Computed values

When tris(dimethylamino)silane adsorbed on a full inhibitor layer of aniline (bound by aniline → C6H6N* + ½ H2; 2.7 per nm²) on clean tungsten (110) surface (in-plane cell area 1.48 nm², pressure of the gas 10 Pa) is calculated with transition-state theory on optB88-vdW//r²SCAN+rVV10 (remark: not checked against measurements; with estimated vibrations), the log10 of the equilibrium fractional coverage by the intact molecule, ignoring reactions (250 °C) is -5.6. When tricarbonyl(trimethylenemethane)ruthenium adsorbed on a full inhibitor layer of (dimethylamino)trimethylsilane (bound by SiMe3(NMe2) + H* → SiC3H9* + C2H7N; 3.4 per nm²), less one molecule per cell, on Si(100)-(2×1) surface with one OH and one H per dimer and all OH groups aligned on one side of the row (in-plane cell area 1.18 nm², pressure of the gas 10 Pa) is calculated with transition-state theory on rev-vdW-DF2//r²SCAN+rVV10 (remark: not checked against measurements; with estimated vibrations), the log10 of the equilibrium fractional coverage by the intact molecule, ignoring reactions (250 °C) is -7.8. When Mo(CO)6 adsorbed on OH-terminated monoclinic HfO₂(1̄11) (2.3 terminal and 2.3 bridging OH nm⁻²) (cell footprint 1.31 nm²) is calculated with r²SCAN+rVV10 (remark: not checked against measurements), the molecular adsorption energy (negative if bound) is -0.94 eV. When the reaction Ru(chd)(CO)3 → RuC8H7O2* + H* + CO* (in which further bonds part too; Ru(chd)(CO)3 = tricarbonyl(1,3-cyclohexadiene)ruthenium) on bare Cu(111) (0.88 nm² cell, gas at 10 Pa) is calculated with transition-state theory on rev-vdW-DF2//r²SCAN+rVV10 (remark: this method missed its lab check on sticking probabilities; a lower, reacted state exists; assumes that the H is carried off; other bonds change too), the log10 of the net rate per site in s⁻¹, ignoring competing reactions (150 °C) is -7.4, the log10 of the net rate per site in s⁻¹, ignoring competing reactions (250 °C) is -6.3, the log10 of the net rate per site in s⁻¹, ignoring competing reactions (350 °C) is -5.5 and the log10 of the net rate per site in s⁻¹, ignoring competing reactions (450 °C) is -4.9. When the reaction Si-H* + RuO4 → Si-(RuO4·H)* on (101) surface of α-cristobalite SiO₂ with 4.9 Si–H bonds per nm² (cell footprint 1.63 nm²) is calculated with HSE06-D3(BJ)//r²SCAN+rVV10 (remark: r2SCAN+rVV10 missed its lab check on barriers), the transition-state energy (relative to the separated reactants) is 0.04 eV. We ran HSE06-D3(BJ)//r²SCAN+rVV10 on the reaction Ru(acac)3 → RuC15H21O6* (in which its C bonds to the surface's O; Ru(acac)3 = tris(acetylacetonato)ruthenium) on hydroxylated m-ZrO₂(1̄11) with 4.5 bridging OH/nm² (cell footprint 1.33 nm²) (remark: r2SCAN+rVV10 missed its lab check on barriers; a lower, reacted state exists; crowded by its periodic images) and found that its activation barrier (from the adsorbed state) is 0.59 eV. We ran transition-state theory on optB88-vdW//r²SCAN+rVV10 on HfCl4 adsorbed on a full inhibitor layer of butylsilane (bound by SiH3(nBu) → SiC4H10* + H2; 6.3 per nm²) on bare Ru(0001) (1.57 nm² cell) (remark: not checked against measurements; the reference layer relaxed to a lower form; with estimated vibrations) and found that its log10 of the rate constant of molecular desorption in s⁻¹ (150 °C) is 12.2. We ran transition-state theory on HSE06-D3(BJ)//r²SCAN+rVV10 on the reaction Hf(NMe2)4 → Hf(NMe2)3* + NMe2* (Hf(NMe2)4 = tetrakis(dimethylamido)hafnium) at a full inhibitor layer of aniline (bound by aniline + OH* → C6H6N* + H2O; 4.2 per nm²), less one molecule per cell, on Cu₂O(100) with 5.6×10¹⁴ cm⁻² bridging OH (copper native oxide model) (in-plane cell area 1.43 nm², pressure of the gas 10 Pa) (remark: not checked against measurements; from a constrained structure, not a true saddle; the top may be a constrained point on the way into the layer; with estimated vibrations) and found that its log10 of the rate constant of the reaction from the adsorbed state in s⁻¹ (250 °C) is -14.7. We ran HSE06-D3(BJ)//r²SCAN+rVV10 on tetrakis(dimethylamido)hafnium adsorbed on GaN(0001) with 3/4 ML OH and 1/4 ML H₂O on the top-layer Ga atoms (cell footprint 1.05 nm²) (remark: not checked against measurements; a lower, reacted state exists; the polar slab has an unscreened field; the slab has a lower form) and found that its molecular adsorption energy (negative if bound) is -1.00 eV. When the reaction O-H* + MoO2Cl2 → O-MoO2Cl* + HCl at a full inhibitor layer of pyridine (bound by pyridine → C5H4N* + H*; 2.0 per nm²), less one molecule per cell, on model native oxide of Mo: a-MoO₃, 4.1 OH nm⁻² (in-plane cell area 1.46 nm², pressure of the gas 10 Pa) is calculated with transition-state theory on rev-vdW-DF2//r²SCAN+rVV10 (remark: not checked against measurements; a lower path may exist; a structure isn't fully relaxed; from a constrained structure, not a true saddle; one patch of a glass that a learned potential made; the constraint may raise the top; with estimated vibrations), the log10 of the reverse rate constant in s⁻¹ (400 °C) is 4.3. When the reaction [C8H17O3P]H* + MoO2Cl2 → [C8H17O3P]MoO2Cl* + HCl at a full inhibitor layer of octylphosphonic acid (bound by OctPO3H2 → OctPO3H2*; 4.5 per nm²), less one molecule per cell, on amorphous Al₂O₃ surface bearing 7.2 OH groups per nm² (cell footprint 1.11 nm²) is calculated with HSE06-D3(BJ)//r²SCAN+rVV10 (remark: not checked against measurements; from a constrained structure, not a true saddle; one patch of a glass that a learned potential made; the products lie above the transition state; the reference layer relaxed to a lower form; the slab has a lower form), the transition-state energy (relative to the separated reactants) is -0.29 eV. We ran rev-vdW-DF2//r²SCAN+rVV10 on the reaction Hf(MeCp)2Me2 → Hf(MeCp)2Me* + Me* (Hf(MeCp)2Me2 = dimethylbis(methylcyclopentadienyl)hafnium) on TiN (100), bare (cell footprint 1.78 nm²) (remark: r2SCAN+rVV10 missed its lab check on barriers; from a constrained structure, not a true saddle; its electronic state is in doubt) and found that its activation barrier (from the adsorbed state) is 1.26 eV and its transition-state energy (relative to the separated reactants) is 0.28 eV. We ran optB88-vdW//r²SCAN+rVV10 on bis(ethylcyclopentadienyl)ruthenium adsorbed on a full inhibitor layer of (dimethylamino)trimethylsilane (bound by SiMe3(NMe2) + H* → SiC3H9* + C2H7N; 2.8 per nm²), less one molecule per cell, on model of the native oxide film on cobalt, wurtzite CoO(0001) with bridging OH at a surface density of 5.7 nm⁻² (cell footprint 1.40 nm²) (remark: not checked against measurements; this method nearly closes the oxide's gap) and found that its molecular adsorption energy (negative if bound) is -1.18 eV. We ran transition-state theory on optB88-vdW//r²SCAN+rVV10 (no better than guessing on published processes) on the initial uptake of bis(ethylbenzene)molybdenum with no inhibitor on bare Mo(110) versus dried amorphous SiO2, with strained, exposed Si and 1.4 free OH per nm² (precursor partial pressure 10 Pa) (remark: r2SCAN+rVV10 missed its lab check on sticking probabilities; first steps on ideal surfaces, not a film's selectivity; one patch of a glass that a learned potential made; the slab has a lower form; this approach missed its lab check on selectivity; uptake on Mo(110) may be too high; uptake on dried SiO2 may be too low) and found that its log10 of the uptake rate on Mo(110) over that on dried SiO2 (150 °C) is 3.3, its log10 of the uptake rate on Mo(110) over that on dried SiO2 (250 °C) is 3.7 and its log10 of the uptake rate on Mo(110) over that on dried SiO2 (350 °C) is 3.9. When the reaction C8H20NSi* + H2 → SiMe2(nBu)(NMe2) + H* at a full inhibitor layer of butyl(dimethylamino)dimethylsilane (bound by SiMe2(nBu)(NMe2) → SiC8H20N* + ½ H2; 2.0 per nm²) on clean molybdenum (110) surface (in-plane cell area 1.54 nm², pressure of the gas 10 Pa) is calculated with transition-state theory on optB88-vdW//r²SCAN+rVV10 (remark: r2SCAN+rVV10 missed its lab check on layers' densities and losses; a barrierless path may exist; a higher saddle may lie on the way), the log10 of the reverse rate constant in s⁻¹ (250 °C) is 7.6 and the log10 of the reaction probability per collision (250 °C) is -3.7. When the initial uptake of bis(acetylacetonato)dioxomolybdenum with no inhibitor on Cu2O(100) with 5.6 bridging OH per nm² (a model of copper's native oxide) versus amorphous Si3N4 with 4.3 NH2 and 4.3 NH per nm² (precursor partial pressure 10 Pa) is calculated with transition-state theory on r²SCAN+rVV10 (no better than guessing on published processes) (remark: this method missed its lab check on sticking probabilities; first steps on ideal surfaces, not a film's selectivity; one patch of a glass that a learned potential made; the slab has a lower form; this approach missed its lab check on selectivity; uptake on Si3N4 may be too low; uptake on oxidised Cu may be too high), the log10 of the uptake rate on oxidised Cu over that on Si3N4 (150 °C) is 1.2, the log10 of the uptake rate on oxidised Cu over that on Si3N4 (250 °C) is 2.2 and the log10 of the uptake rate on oxidised Cu over that on Si3N4 (350 °C) is 2.3. We ran r²SCAN+rVV10 on H2 adsorbed on a-WO₃ (4.1 OH nm⁻²), modelling the native oxide of tungsten, bearing the surface product of O-H* + MoO₂Br₂ → O-MoO₂Br* + HBr (cell footprint 1.46 nm²) (remark: one patch of a glass that a learned potential made) and found that its change in the cell's dipole moment on adsorption (positive if its positive end points outward) is 0.01 e Å, its zero-point correction to the adsorption energy is 0.05 eV and its harmonic entropy of adsorption (250 °C, 1 bar) is -69 J/(mol K). When the initial uptake of methoxo(methyl)bis(methylcyclopentadienyl)hafnium with no inhibitor on Si(110), with one H on each top Si atom versus amorphous SiO2 with 4.1 OH per nm² (precursor at 10 Pa) is calculated with transition-state theory on r²SCAN+rVV10 (no better than guessing on published processes) (remark: this method missed its lab check on sticking probabilities; first steps on ideal surfaces, not a film's selectivity; one patch of a glass that a learned potential made; the reference surface relaxed to a lower form; the slab has a lower form; this approach missed its lab check on selectivity), the log10 of the uptake rate on H-terminated Si(110) over that on SiO2 (150 °C) is -18.2, the log10 of the uptake rate on H-terminated Si(110) over that on SiO2 (250 °C) is -15.2 and the log10 of the uptake rate on H-terminated Si(110) over that on SiO2 (350 °C) is -12.6. When the reaction MoO2Cl2 → MoO2Cl* + Cl* (opening one of the surface's Si-Ge bonds) on Si₀.₅Ge₀.₅(100):OH,H with OH on Si and H on Ge in each dimer, alternating sides along the row (cell footprint 1.22 nm²) is calculated with r²SCAN+rVV10 (remark: this method missed its lab check on barriers; one random arrangement of the alloy; other bonds change too), the transition-state energy (relative to the separated reactants) is -0.12 eV and the largest barrier from a minimum on the path itself is 0.97 eV. When the reaction Hf(NMe2)4 → Hf(NMe2)3* + NMe2* (Hf(NMe2)4 = tetrakis(dimethylamido)hafnium) at a full inhibitor layer of aniline (bound by aniline → C6H6N* + H*; 2.7 per nm²) on pristine NiSi(010) in the Pnma setting, where b is the smallest lattice parameter (cell footprint 1.13 nm²) is calculated with rev-vdW-DF2//r²SCAN+rVV10 (remark: not checked against measurements; the slab has a lower form), the reaction energy (from the separated reactants to the adsorbed products) is 1.50 eV. We ran transition-state theory on optB88-vdW//r²SCAN+rVV10 on the reaction C2H3O2* + H2 → AcOH + H* at a full inhibitor layer of acetic acid (bound by AcOH → C2H3O2* + ½ H2; 6.8 per nm²) on clean cobalt (0001) surface (in-plane cell area 1.47 nm², pressure of the gas 10 Pa) (remark: r2SCAN+rVV10 missed its lab check on layers' densities and losses; other bonds change too) and found that its Arrhenius activation energy of desorption of the gaseous product (250 °C) is 0.55 eV and its log10 of the rate constant of desorption of the gaseous product in s⁻¹ (250 °C) is 12.5. When the reaction HfCl4 → HfCl3* + Cl* at a full inhibitor layer of butanethiol (bound by BuSH + OH* → C4H9S* + H2O; 5.5 per nm²) on hydroxylated wurtzite ZnO(0001), with 5.6 bridging OH per nm² (1.44 nm² cell, gas at 10 Pa) is calculated with transition-state theory on r²SCAN+rVV10 (remark: not checked against measurements; a higher saddle may lie on the way; an unconfirmed saddle; in the adsorbed product the ligand only bridges to the surface; other bonds change too; the polar slab has an unscreened field; the product can fall back, so it assumes a further step that takes 1 s; with estimated vibrations), the log10 of the net rate per site in s⁻¹, ignoring competing reactions (150 °C) is -33.5, the log10 of the net rate per site in s⁻¹, ignoring competing reactions (250 °C) is -29.6 and the log10 of the net rate per site in s⁻¹, ignoring competing reactions (350 °C) is -27.0.